DFT results

Task: estimate the r2SCAN+D3(BJ)-ATM result for a sheet of orthorhombic MoReS3Te (No. 31) (layer number N = 1) (remark: doubtful).
Answer: work function 4.7 eV

Task: estimate the vdW-DF3-opt2 result for the (100) surface of BaAu2Sn2 (P4/nmm) (7.1 Å film).
Answer: work function 4.0 eV

Q: What does r2SCAN meta-GGA give for the (110) tetragonal Rh8Pd surface (No. 139) (11.4 Å thin film)?
A: The work function is 5.1 eV.

Q: What does GGA-PBEsol give for the (110) cubic LaYCu2 surface (No. 225) (9.9 Å thin film)?
A: The work function is 3.0 eV.

Task: estimate the HSE06 hybrid DFT result for the (110) monoclinic Pt2Ni3Al5 surface (No. 10) (5.4 Å thin film).
Answer: work function 4.4 eV

Task: estimate the r2SCAN meta-GGA result for the (010) orthorhombic Zr3MoRu2Si3 surface (No. 38) (11.8 Å thin film).
Answer: work function 3.9 eV

Q: What does r2SCAN+SOC give for the (100) surface of Au3Ag (I4/mmm) (6.1 Å film)?
A: The work function is 4.9 eV.

Q: What does GGA-PBEsol give for the (110) tetragonal MgSc2Hf surface (No. 123) (4.5 Å thin film)?
A: The work function is 3.4 eV.